Computed values

Q: What does r²SCAN+rVV10 give for the reaction Al-N-H* + SiH2I2 → Al-N-SiH2I* + HI (next cycle's ligand exchange; following N-H* + AlMe3 → N-AlMe2* + CH4 and then N-AlMe2* + NH3 → N-AlMe(NH2)* + CH4 and then N-AlMe(NH2)* + NH3 → N-Al(NH2)2* + CH4; the grafted Al is bonded to one N and two NH2 of the surface) on β-Si3N4(0001) (NH2: 6.0/nm², NH: 6.0/nm²) (computational cell spanning 1.50 nm^2) (remark: the saddle covers only a later part of the step)?
A: The outward dipole change Δμ per cell (TS − initial surface) is -1.11 e Å.

Q: What does r²SCAN+rVV10 with HSE06 band edges give for a Sb-on-S substitution in Ge4Se3S (space group P-1, triclinic) (ordered alloy, under the most favorable growth conditions for the defect, Δμ_Sb = 0 eV and Δμ_S = -0.6 eV relative to the elemental phases) (remark: not checked against measurements)?
A: The formation energy at the VBM for charge state 0 is 1.35 eV, the formation energy at the VBM for charge state -1 is 1.55 eV and the defect formation energy at mid-gap is 0.82 eV.